First-principles data

At the DFT-HSE06 level, gallium replacing aluminum next to nitrogen replacing oxygen in alpha-aluminum(III) oxide (charge +2, spin 1/2, about C1 symmetry, nucleus: Al with 6 O at 1.84 to 2.04 Å, 2.88 Å from the atom with the most spin) (remark: the isotropic part lacks core polarization) shows an isotropic ²⁷Al hyperfine coupling a of 14.3 MHz and an axial ²⁷Al hyperfine coupling b (A∥ = a + 2b) of 2.16 MHz. According to PBEsol on HSE06 geometries, hafnium replacing aluminum next to hafnium replacing aluminum in AlN (aluminium nitride) (charge -1, spin 1/2, about Cs symmetry, nucleus: Al with 4 N at 1.77 to 1.90 Å, 3.32 Å from the atom with the most spin) (remark: the isotropic part lacks core polarization) has an isotropic ²⁷Al hyperfine coupling a of 33.7 MHz and an axial ²⁷Al hyperfine coupling b (A∥ = a + 2b) of 2.30 MHz.